With r2SCAN meta-GGA, we obtain for a P-on-Se substitution (next to 3 Mg and 3 Pb) in MgPb₃Se₂Te₂ in R3m, no. 160 (site fraction 1/8) a unit-cell parameter a of 4.343 Å, a length of lattice vector c of 43.42 Å, a ⟨d⟩ from the doped site to its 6 NNs of 2.869 Å and a relative change in volume per atom of -1.222 %.
Calculations on a Cd-on-Ag substitution in AgLaOSe in P4/nmm, no. 129 (site fraction 1/8) with r2SCAN meta-GGA yield a substitution energy of 0.84 eV.
With r2SCAN meta-GGA, we obtain for Pt substituting for Pd (site 1 of 2) in Pd2In in Pnma (1 in 16) a substitution energy of 0.10 eV.
Calculations on orthorhombic Pd₂Sn with DFT (PBEsol) yield a volume of 16.4 Å³/atom.
Calculations on the (001) face of CaRhSn₂ in Cmcm, no. 63 (3.7-Å-thick slab) with DFT-LDA yield a work function Φ of 4.20 eV.
With DFT (PBEsol), we obtain for the (010) face of BaInPt₂Sn in P2₁/m, no. 11 (7.0-Å-thick slab) a density of states within about 0.2 eV of the Fermi energy of 0.558 states/eV per atom.
Calculations on a (100)-cut slab of Fe₄Ni₅ (≈11-Å-thick layer, film plane {110} in the underlying cubic frame, outermost Fe exchanged for Mn) with HISS yield a density of states within about 0.2 eV of the Fermi energy of 0.216 states/eV per atom, a spin polarization near the Fermi level of 20.78 % and a largest atomic spin magnetic moment of 4.255 μB.
Calculations on Hf substituting for Ti (8-fold site) in Ti6MoCo5 in Immm (1 in 12) with r2SCAN meta-GGA yield a density of states within about 0.4 eV of the Fermi energy of 0.553 states/eV per atom, a spin polarization near the Fermi level of 54.40 %, a total spin magnetic moment of the cell of 6.149 μB and a largest atomic spin magnetic moment of 1.242 μB.
With r2SCAN meta-GGA, we obtain for FKSe₂Zr in P2₁/m, no. 11 a calculated Eg of 1.52 eV.
Calculations on a neutral vacancy on the Ti sublattice in Ba₃S₇Ti₂ in I4/mmm, no. 139 (24 atoms per supercell, pure elements as reference) with PET-MAD-S 1.6 (machine-learned potential) (remark: doubtful: the cell's symmetry or starting geometry may have kept it from a lower structure) yield an energy of formation of 8.07 eV.
With PBE0-1/3, we obtain for a neutral Os self-interstitial in BaCoO₆Os in P312, no. 149 (27-atom simulation cell) a calculated maximum bandgap in the neighbourhood of the Fermi energy of 1.974 eV, a calculated E_LUMO − E_HOMO of 1.974 eV, a total spin magnetic moment of the cell of 1 μB and a largest atomic spin magnetic moment of 1.688 μB.
Calculations on the (101) face of In₂Rh in I4/mcm, no. 140 (6.4-Å-thick slab) with DFT (PBEsol) yield a work function Φ of 4.45 eV.
With r2SCAN meta-GGA, we obtain for a neutral Ga vacancy in BaZn3Ga4 in P4/mmm (32-atom cell, from the pure elements) an energy of formation of 1.26 eV.
Calculations on S₃Se₂TeZr₃ in P3m1, no. 156 with rVV10 yield a density of states within about 0.4 eV of the Fermi energy of 0.277 states/eV per atom, a polycrystalline shear modulus in the Voigt-Reuss-Hill approximation of 21.29 GPa, a Hill Young's modulus EH of 53.19 GPa, a c11 of 104.2 GPa, a c12 of 23.56 GPa and a c13 of 12.62 GPa.
Calculations on the (110) surface of IrSnSe in P21/c (8.6 Å film) with LAK yield a work function Φ of 5.14 eV.
Calculations on a neutral Ge-on-Se antisite (3-fold site) in Cr4GeSe8 in F-43m (26-atom cell) with HSE06 hybrid DFT yield a density of states within about 0.4 eV of the Fermi energy of 0.144 states/eV per atom, a spin polarization near the Fermi level of -26.58 %, a total spin magnetic moment of the cell of 22.13 μB and a largest atomic spin magnetic moment of 3.074 μB.
With r2SCAN+D3(BJ), we obtain for a neutral Se vacancy (3-fold site) in Al2Se5 in C2/m (42-atom cell) a mean outward displacement of first-shell atoms from the defect site of -0.155 Å and a maximum atomic displacement in the host lattice of 0.260 Å.
Calculations on a Zn-on-Ge substitution (next to 1 Ge, 2 Ir and 1 Rh) in Ca₂Ge₄IrRh in Amm2, no. 38 (site fraction 1/16) with r2SCAN+SOC yield a substitution energy of 0.11 eV.
With DFT-LDA, we obtain for I substituting for S (site 4 of 7) in CdZn6S7 in R3m (1 in 21) (remark: doubtful: it includes the strain energy of another functional's geometry) a substitution energy of 2.46 eV.
With SevenNet-0 (machine-learned potential), we obtain for neutral In on the Sb site (site 3 of 4) in AsIn₅Sb₄ in Cm, no. 8 (30 atoms per supercell, pure elements as reference) an energy of formation of 0.78 eV.
Calculations on the (100) face of AsGa₅P₄ in I-4m2, no. 119 (5.8-Å-thick slab) with r2SCAN meta-GGA yield a surface energy per unit area of 0.92 J/m^2.
Calculations on Cs₃S₂Se₂Ta in Fmm2, no. 42 with DFT (PBEsol) yield a polycrystalline shear modulus in the Voigt-Reuss-Hill approximation of 5.90 GPa, a Hill Young's modulus EH of 15.74 GPa, a highest Gamma-point phonon wavenumber of the calculated cell of 427.2 cm^-1, a Voigt-Reuss-Hill Poisson ratio ν_VRH of 0.334, a vL (polycrystal) of 2.311 km/s and a transverse wave speed cT in a polycrystalline solid of 1.154 km/s.
With r2SCAN meta-GGA, we obtain for Au₃Bi₂Sn₂ in C2/m, no. 12 a density of states within about 0.4 eV of the Fermi energy of 0.375 states/eV per atom.
With r2SCAN meta-GGA, we obtain for a neutral vacancy on the In sublattice (site 4 of 4) in Al₂As₃In₄P₃ in Pmm2, no. 25 (24 atoms per supercell, pure elements as reference) an energy of formation of 3.22 eV.
With r2SCAN+D3(BJ), we obtain for an As-on-Te substitution (site 7 of 8) in Mo₂NbTe₈W in Pm, no. 6 (site fraction 1/32) a substitution energy of 0.43 eV.
Calculations on a Sn-on-Al substitution (site 3 of 3) in Al₅Ir₄Nb in P4/mmm, no. 123 (site fraction 1/20) with r2SCAN+SOC (remark: doubtful: it includes the strain energy of another functional's geometry) yield a substitution energy of 3.29 eV.
Calculations on Cd₄GeO₈Si in P2/m, no. 10 with RS-DDH yield a calculated maximum bandgap in the neighbourhood of the Fermi energy of 2.582 eV and a calculated E_LUMO − E_HOMO of 2.582 eV.
With vdW-DF-cx, we obtain for Lu₂MoN₆W in R3, no. 146 a conduction-band effective mass of 0.57 m₀.
With r2SCAN meta-GGA, we obtain for an Al-on-Ga substitution (site 1 of 3) in As₄Ga₃In in Pm, no. 6 (site fraction 1/12) a unit-cell parameter a of 6.714 Å, a length of lattice vector b of 4.066 Å, a length of lattice vector c of 7.070 Å, a ⟨d⟩ from the doped site to its 4 NNs of 2.472 Å and a relative change in volume per atom of 0.012 %.
Calculations on Au₂CuLa in Cmcm, no. 63 with r2SCAN meta-GGA yield a volume of 21.6 Å³/atom.
With B1WC, we obtain for AlAsCdS in R3m, no. 160 a calculated Eg of 2.08 eV.
Calculations on Ga₂MnRh₃ in P-3m1, no. 164 with AM05 yield a density of states within about 0.4 eV of the Fermi energy of 0.385 states/eV per atom, a spin polarization near the Fermi level of 38.36 % and a largest atomic spin magnetic moment of 3.674 μB.